Formula, Symmetry, System, Method, Remark, Result
Ru2Cl5Br, Amm2, "(001) biaxial strain, ε = +1.5%", PBE+D3(BJ), doubtful, energy relative to the unstrained cell 1.955 meV/atom
PtNiGeSi, Pmn21, +1.5% uniaxial strain along [010], LDA, -, lattice constant a 3.447 Å; lattice constant b 5.566 Å; lattice constant c 5.795 Å; density 10.59 g/cm³; mean distance to the nearest neighbour 2.382 Å; shortest distance from Si to its first shell of neighbours 2.345 Å
TiBiFe2O6, R3, "(0001) biaxial strain, ε = -1%", CHGNet 0.3.0 (machine-learned potential), -, volume 12.1 Å³/atom
CuZnO2, P-4m2, -, PBE, -, density of states within about 0.2 eV of the Fermi level 0.614 states/eV per atom; mean Fermi velocity 1.913 10⁵ m/s; spin polarisation near the Fermi level -48.43 %; shear modulus (Hill average) 28.69 GPa; Young's modulus (Hill average) 80.06 GPa; elastic constant C11 179.7 GPa
WC-type tungsten mononitride, -, under uniaxial strain of +2.4% in the [1-100] direction, PBEsol, without LO-TO splitting, highest zone-center phonon 484 cm-1
WReTe4, P-6m2, at p = 1.5 GPa, rev-vdW-DF2, -, density of states within about 0.2 eV of the Fermi level 0.611 states/eV per atom
AuAgZn6, R-3m, at p = 2.5 GPa, PBEsol, -, density of states within about 0.2 eV of the Fermi level 0.170 states/eV per atom
NiMo2, I4/mmm, -, PBEsol, -, volume 13.9 Å³/atom